First-principles data

Sc3HgN (Pm-3m) was studied in r2SCAN, where its atomic volume equals 17.3 Å3/atom.

Au1 K1 (P6$_{3}$/mmc) was studied in r2SCAN+rVV10, where its net magnetic moment μ equals 0.00 Bohr magnetons per atom.

Within r2SCAN, Al1 Rh3 Zn2 (Cmmm) is found to have an E$_{f}$ of -0.72 eV per atom.

Zr3B4P (P-6m2) was studied in r2SCAN, where its atomic volume equals 12.2 Å3/atom.

Within r2SCAN, a (010)-oriented surface of Ru1 Tc1 Y1 (Cmcm) is found to have a vacuum work function of 3.01 eV.

O1 Re3 W1 (P$\bar{3}$m1) was studied in r2SCAN, where its calculated bandgap energy equals 0.00 eV.

Within Meep, on r2SCAN+U with the gap of HSE06, Bi2 Co1 O5 Pd1 (P2/m) (gap: HSE06, wavelength: 365, period: 100, width: 30, height: 150) is found to have an extinction ratio of the wire grid at 365 nm of 7.5 dB and a wire-grid polarizer transmittance at 365 nm of 84 %.

Within r2SCAN, cubic SrTaO$_{3}$ is found to have an atomic volume of 13.1 Å3/atom.

Within r2SCAN+rVV10, Pt1 Te6 (R$\bar{3}$) is found to have a ħω_p (minimum over directions) of 5.55 eV, a largest principal plasma frequency of 5.68 eV, a plasma frequency along the a axis of 5.55 eV, a plasma frequency along the b axis of 5.55 eV, an ω$_{p}$,c of 5.68 eV and an rms electron velocity at the Fermi level of 8.51 10⁵ m/s.

Zr5Ti3Tc (R3) (spin-orbit: if heavy) was studied in isotropic Eliashberg theory in r2SCAN, where its superconducting T$_{c}$ within the isotropic approximation to Eliashberg theory equals 8.0 K.

Within r2SCAN, Ca1 O3 Zr1 (R$\bar{3}$) is found to have a volumetric mass density of 4.36 g/cm³, an energy relative to the most stable decomposition products of 17 meV/atom and a cohesive energy per atom of 6.84 eV per atom. In experiments on Ca1 O3 Zr1 (perovskite type, Pnma), the density is 4.621 g/cm³ (X-ray cell volume).

ordered Mg$_{0.25}$Cd$_{0.75}$Se (P$\bar{4}$3m) was studied in r2SCAN, where its shear modulus of elasticity equals 16 GPa and its modulus of elasticity in tension equals 43 GPa.

Within r2SCAN, a (100)-oriented surface of Ge1 O4 Zr1 (I4$_{1}$/amd) is found to have a surface energy σ of 0.97 J/m².

Cr2S3 (R-3c) was studied in HSE06, where its calculated bandgap energy equals 1.47 eV. Measurements on Cr2S3 (phase not stated) find a band gap of 0.9 eV.

LuYO2(O2) (Cm) was studied in r2SCAN, where its calculated bandgap energy equals 4.37 eV.

Within PBEsol, Bi2O3 (Pbca) is found to have a shear modulus of elasticity of 21 GPa and a modulus of elasticity in tension of 49 GPa. Experimentally, Bi2O3 (β (tetragonal)) has a Young's modulus of 90 GPa (490 nm film on fused quartz, (021) oriented, nanoindentation).

A (010)-oriented surface of F7 P1 Si1 (Pmn2$_{1}$) was studied in r2SCAN+rVV10, where its surface energy σ equals 0.11 J/m².

Within r2SCAN, Ga3 Ge1 Mn4 (I4/mmm) is found to have a bulk modulus B$_{0}$ of 96 GPa.

A (001)-oriented surface of Bi1 Cs3 Te3 (Pnma) was studied in r2SCAN+rVV10, where its surface energy σ equals 0.25 J/m².

Within r2SCAN, P2 Se1 Ti3 (P6$_{3}$/mmc) is found to have a shear modulus of elasticity of 85 GPa and a modulus of elasticity in tension of 209 GPa.

Within GW (G₀W₀@r2SCAN), CaBeB2O5 (C2) is found to have a calculated bandgap energy of 8.55 eV.

Within Meep, on r2SCAN with the gap of HSE06, Ge1 I2 (R$\bar{3}$m) (gap: HSE06, wavelength: 248, period: 100, width: 30, height: 150) is found to have an extinction ratio of the wire grid at 248 nm of 34.4 dB and a wire-grid polarizer transmittance at 248 nm of 50 %.

La1 Mg1 Sb2 (Pbcm) was studied in optB86b-vdW, where its volumetric mass density equals 6.02 g/cm³ and its N(E$_{F}$) equals 0.193 per eV per atom.

In3Te4 (R-3m) was studied in r2SCAN, from the Fermi surface, where its ⟨ω$_{p}$⟩ (r2SCAN) equals 3.22 eV.